Simulation summary

compound	space group	system	observed	method	result
Zn5CdSiO8	Immm	-	-	DFT-HSE06	onset of strong absorption (10 per μm) 4.691 eV; reflectance at 589 nm 10.53 %; refractive index at 589 nm 1.961; extinction coefficient at 589 nm 0.000; refractive index at 193 nm 2.259; extinction coefficient at 193 nm 0.565
Mn3ZnSeTe3	P3m1	on the lattice of Cd3ZnSeTe3	-	DFT-PBEsol	onset of strong absorption (10 per μm) 2.236 eV; reflectance at 589 nm 30.03 %; refractive index at 589 nm 3.386; extinction coefficient at 589 nm 0.344; refractive index at 193 nm 1.559; extinction coefficient at 193 nm 2.006
double perovskite Ba2ZnMoO6	-	-	-	DFT-r2SCAN	onset of strong absorption (10 per μm) 2.994 eV; reflectance at 589 nm 19.07 %; refractive index at 589 nm 2.551; extinction coefficient at 589 nm 0.000; refractive index at 193 nm 2.157; extinction coefficient at 193 nm 0.622
SnS2	P-6m2	-	SnS2 (CdI2 type, P-3m1): refractive index 2.72 (single crystal, at 2100 nm, in the basal plane, 300 K, reflectivity)	evGW@r2SCAN	onset of strong absorption (10 per μm) 2.778 eV; reflectance at 589 nm 25.28 %; refractive index at 589 nm 3.020; refractive index at 193 nm 2.970; extinction coefficient at 193 nm 1.660